PET-OMat-S+D3(BJ) (machine-learned potential) gives BiInS3 (Cmc21) a bulk modulus K of 34 GPa.